In3Ga4P6As in Cm, no. 8 ((100) plane strained biaxially by -0.75%) was studied in r2SCAN meta-GGA, where its volume equals 22.6 Å³ per atom.